With PBEsol, we obtain for Cd6S5Te in P1, no. 1 a volume per atom of 26.2 Å3/atom.